Computed values

## 2H-SiC in P63mc
r2SCAN results
maximum acousto-optic figure of merit M_2 for longitudinal waves: 1.17 10⁻¹⁵ s³/kg
maximum Brillouin figure of merit n⁷p²/(ρv): 30.7 10⁻⁹ m² s/kg
mean refractive index change per unit pressure: -2.20 10⁻³ per GPa
maximum stress-optic coefficient: 2.77 per TPa

## tetragonal HfSrN2 in No. 129
r2SCAN+rVV10 results
maximum acousto-optic figure of merit M_2 for longitudinal waves: 5.00 10⁻¹⁵ s³/kg
maximum Brillouin figure of merit n⁷p²/(ρv): 66.3 10⁻⁹ m² s/kg
mean refractive index change per unit pressure: 2.49 10⁻³ per GPa
maximum stress-optic coefficient: 36.6 per TPa

## monoclinic barium azide in No. 11
r2SCAN+rVV10 results
maximum acousto-optic figure of merit M_2 for longitudinal waves: 35.02 10⁻¹⁵ s³/kg
maximum Brillouin figure of merit n⁷p²/(ρv): 1298 10⁻⁹ m² s/kg
mean refractive index change per unit pressure: 14.35 10⁻³ per GPa

## cubic gallium nitride
r2SCAN+rVV10 results
maximum acousto-optic figure of merit M_2 for longitudinal waves: 4.79 10⁻¹⁵ s³/kg
maximum Brillouin figure of merit n⁷p²/(ρv): 164.5 10⁻⁹ m² s/kg
mean refractive index change per unit pressure: -4.98 10⁻³ per GPa
maximum stress-optic coefficient: 4.80 per TPa

## rock-salt potassium bromide
r2SCAN+rVV10 results
maximum acousto-optic figure of merit M_2 for longitudinal waves: 8.95 10⁻¹⁵ s³/kg
maximum Brillouin figure of merit n⁷p²/(ρv): 129.2 10⁻⁹ m² s/kg
mean refractive index change per unit pressure: 20.66 10⁻³ per GPa
maximum stress-optic coefficient: 9.50 per TPa

## rhombohedral scandium carbodiimide in No. 167
r2SCAN+rVV10 results
maximum acousto-optic figure of merit M_2 for longitudinal waves: 5.92 10⁻¹⁵ s³/kg
maximum Brillouin figure of merit n⁷p²/(ρv): 591.5 10⁻⁹ m² s/kg
mean refractive index change per unit pressure: 7.31 10⁻³ per GPa
maximum stress-optic coefficient: 29.1 per TPa

## perovskite yttrium scandate
r2SCAN+rVV10 results
maximum acousto-optic figure of merit M_2 for longitudinal waves: 0.24 10⁻¹⁵ s³/kg
maximum Brillouin figure of merit n⁷p²/(ρv): 31.0 10⁻⁹ m² s/kg
mean refractive index change per unit pressure: 0.48 10⁻³ per GPa
maximum stress-optic coefficient: 3.79 per TPa

## tetragonal ordered Mg0.25Zn0.75Se in No. 121
r2SCAN+rVV10 results
maximum acousto-optic figure of merit M_2 for longitudinal waves: 3.26 10⁻¹⁵ s³/kg
maximum Brillouin figure of merit n⁷p²/(ρv): 15.7 10⁻⁹ m² s/kg
mean refractive index change per unit pressure: -1.76 10⁻³ per GPa
maximum stress-optic coefficient: 20.54 per TPa

## tetragonal zircon bismuth vanadate
r2SCAN+rVV10 results
maximum acousto-optic figure of merit M_2 for longitudinal waves: 9.03 10⁻¹⁵ s³/kg
maximum Brillouin figure of merit n⁷p²/(ρv): 448 10⁻⁹ m² s/kg
mean refractive index change per unit pressure: 5.35 10⁻³ per GPa
maximum stress-optic coefficient: 42.42 per TPa

## triclinic La2B4O9 in No. 2
r2SCAN+rVV10 results
maximum acousto-optic figure of merit M_2 for longitudinal waves: 0.44 10⁻¹⁵ s³/kg
maximum Brillouin figure of merit n⁷p²/(ρv): 47.0 10⁻⁹ m² s/kg
mean refractive index change per unit pressure: 1.67 10⁻³ per GPa
maximum stress-optic coefficient: 3.21 per TPa